- Sr2MgSe3 [Immm]: PET-MAD-S 1.6 (machine-learned potential) volume 27.4 Å³/atom
- tetragonal HgW₈ [I4/mmm, tetragonal]: r2SCAN+SOC volume 16.4 Å³/atom
- monoclinic CuTa₂ [P2₁/m, monoclinic]: MACE-MPA-0 (machine-learned potential) volume 16.2 Å³/atom
- ZnBAlS4 [I-4]: DFT (PBEsol) volume 18.4 Å³/atom
- tetragonal WTa₂Zr [P4/mmm, tetragonal]: r2SCAN meta-GGA volume 18.6 Å³/atom
- orthorhombic Cd₂MgBeTe₂Se₂ [Cmm2, orthorhombic]: r2SCAN+D3(BJ) volume 27.5 Å³/atom
- tetragonal Cu₄Zr₆TiSc [I4mm, tetragonal]: DFT (PBEsol) volume 18.1 Å³/atom
- hexagonal InZnTi₄O₂ [P6̄m2, hexagonal], (101̄0)-plane biaxial strain: -1.2%: r2SCAN meta-GGA volume 13.4 Å³/atom
- monoclinic In₄NSbAs₂ [Pm, monoclinic]: PET-OMAD-S (machine-learned potential) volume 25.8 Å³/atom
- orthorhombic Ni₃MnY₂Ge₄ [C222, orthorhombic]: DFT (PBEsol) volume 15.6 Å³/atom
- trigonal ThNa₂As₂ [P3̄m1, trigonal], (112̄0)-plane biaxial strain: +2.4%: PET-OMat-S (machine-learned potential) volume 27.7 Å³/atom
- tetragonal W₂TiSb [P4₂/mmc, tetragonal]: BEEF-vdW volume 17.0 Å³/atom
- cubic AgNa₃Cl₃Br [Pm3̄m, cubic]: r2SCAN-L volume 22.3 Å³/atom
- monoclinic GaNb [P2₁/m, monoclinic]: HISS volume 16.2 Å³/atom
- cubic In₄Ni₃Co [Im3̄m, cubic]: HSE06 hybrid DFT volume 15.4 Å³/atom
- cubic AlFeCo₂ [Fm3̄m, cubic], (001)-plane biaxial strain: -1%: SevenNet-0 (machine-learned potential) volume 11.5 Å³/atom